Computed values

| formula | symmetry | method | remark | CBM effective mass [m₀] |
|---|---|---|---|---|
| KRbCl2F2 | Cmcm | r²SCAN | - | 1.72 |
| TcCsRb2O4 | I-4, no. 82 | GGA-PBEsol | - | 1.44 |
| Zn2CdMgTe3S | Cm, no. 8 | GGA-PBEsol | - | 0.13 |
| SnPb2BaTe4 | P4/mmm, no. 123 | mBEEF | - | 0.15 |
| Sr2AlVO6 | Fm-3m | OFR2 | doubtful | 1.26 |
| AlInLi2Se4 | I-42m, no. 121 | r²SCAN | - | 0.22 |
| Sr3PtO4 | I4/mmm | GGA-PBEsol | - | 0.78 |
| Pb6SiO8 | F-43m, no. 216 | r²SCAN | - | 0.46 |
| CaZnSbH | R-3m | r²SCAN | - | 0.52 |
| SnC2N2Se2 | P-1, no. 2 | r2SCAN+rVV10 | - | 1.17 |
| CaZn2P2 | P-3m1 | GGA-PBEsol | - | 0.32 |
| ordered BeSe0.4Te0.6 | I-4m2, no. 119 | TM | - | 0.40 |
| CdCaBaTe3 | Cmcm, no. 63 | DFT-LDA | doubtful | 0.21 |
| NaLaSe2 | P-3m1 | DFT-LDA | doubtful | 1.08 |
| Ag2ZnGeSe2S2 | C2 | r²SCAN | - | 0.13 |
| GaAl3PAsSb2 | Amm2, no. 38 | HSE | - | 0.15 |